We ran r2SCAN+rVV10 on an isolated Nb atom adsorbed at the B-type ledge of Rh(111) (triangular microfacet geometry) (remark: this method missed its lab check on barriers; the adatom is metastable, as it's lower once it enters or rearranges the surface; the slab's magnetism may be an artefact) and found that its Ea for hopping on the upper terrace is 0.400 eV, its diffusion barrier for hopping along the lower step edge is 0.424 eV, its hopping barrier for interlayer transport down the step, measured from the upper-edge site is 0.645 eV, its ESB for a descending hop (descent transition state relative to terrace transition state) is 0.911 eV, its activation energy for step descent via the exchange mechanism, starting at the upper edge is 0.023 eV and its additional step-edge barrier for exchange descent, taken as descent saddle energy minus terrace saddle energy is 0.289 eV.